First-principles data

At the r2SCAN level, substitutional Ag on the In site (site 1 of 2) in In3Pd12Pt in P4/mmm, tetragonal (1 of 6 replaced) shows a near-Fermi-level density of states (DOS, window half-width ≈ 0.4 eV) of 0.954 states/eV per atom.

At the HSE06 level, C3Ti5V in Cmmm, orthorhombic shows a near-Fermi-level density of states (DOS, window half-width ≈ 0.4 eV) of 0.432 states/eV per atom.

According to HSE06, substitutional Pt on the Ge site in Ge3Ti5 in P63/mcm, hexagonal (1 of 12 replaced) has a near-Fermi-level density of states (DOS, window half-width ≈ 0.4 eV) of 0.462 states/eV per atom.

At the BEEF-vdW level, substitutional Ag on the Cu site in CaCu2O3 in Pmmn, orthorhombic (1 of 16 replaced) (remark: doubtful: the cells may differ in a second way, such as a distortion that only some of them made, so their differences needn't come from the stated change) shows a near-Fermi-level density of states (DOS, window half-width ≈ 0.4 eV) of 0.255 states/eV per atom.